Simulation summary

c-BN, N monovacancy (V<sub>N</sub>), charge +2, spin 1/2, about Td symmetry, nucleus: B with 4 N at 1.54 to 1.61 Å, 2.39 Å from the atom with the most spin, mean of 12 alike; DD-PBE0 on HSE06 geometries; ¹¹B isotropic HFCC: 3.76 MHz; dipolar hyperfine coupling T of ¹¹B (A∥ = a<sub>iso</sub> + 2T): 0.73 MHz; nuclear quadrupole coupling constant of ¹¹B: 0.77 MHz; spin density integrated over the atom's Voronoi cell: 0.005 electrons